First-principles data

[r2SCAN meta-GGA] LaOs4B4 in P42/n: shortest B–B distance = 1.79 Å, distance between the nearest osmium and boron atoms = 2.14 Å, distance between the nearest lanthanum and boron atoms = 2.94 Å
[r2SCAN meta-GGA] Zr5Sb in Cmmm: distance between the nearest zirconium and antimony atoms = 3.08 Å, shortest Zr–Zr distance = 3.08 Å
[r2SCAN meta-GGA] Rh₄Mn₃Sc in Im3̄m, #229: distance between the nearest manganese and rhodium atoms = 2.66 Å, distance between the nearest scandium and rhodium atoms = 2.66 Å
[r2SCAN meta-GGA] ReNa₄O₅ in P1̄, #2: distance between the nearest rhenium and oxygen atoms = 1.86 Å, distance between the nearest sodium and oxygen atoms = 2.25 Å
[r2SCAN meta-GGA] Fe₅WSc₂B₂ in P4/mbm, #127: distance between the nearest iron and boron atoms = 2.12 Å, distance between the nearest tungsten and iron atoms = 2.57 Å, distance between the nearest scandium and boron atoms = 2.65 Å
[r2SCAN+rVV10] PbFrSb in C2/m, #12: distance between the nearest lead and antimony atoms = 3.02 Å, distance between the nearest francium and antimony atoms = 3.95 Å
[r2SCAN+rVV10] K2SeBr4 in I4/mmm: distance between the nearest selenium and bromine atoms = 2.61 Å, distance between the nearest potassium and bromine atoms = 3.37 Å
[r2SCAN+rVV10] C18H18Cu3N18Na2O6 in P-1: distance between the nearest sodium and oxygen atoms = 2.26 Å
[r2SCAN meta-GGA] Y₃LiSiS₇ in P6₃, #173: distance between the nearest silicon and sulfur atoms = 2.11 Å, distance between the nearest lithium and sulfur atoms = 2.53 Å, distance between the nearest yttrium and sulfur atoms = 2.73 Å
[r2SCAN meta-GGA] AuCuCs₂H₆ in I4/mmm, #139: distance between the nearest copper and hydrogen atoms = 1.54 Å, distance between the nearest gold and hydrogen atoms = 1.64 Å, distance between the nearest cesium and hydrogen atoms = 3.18 Å
[r2SCAN meta-GGA] ordered Ge₀.₃₁₂₅Si₀.₆₈₇₅ in Cm, #8: shortest Si–Si distance = 2.35 Å, distance between the nearest germanium and silicon atoms = 2.39 Å
[r2SCAN meta-GGA] Mn₄UP₂ in P4₂/mnm, #136: distance between the nearest manganese and phosphorus atoms = 2.40 Å, distance between the nearest uranium and phosphorus atoms = 2.96 Å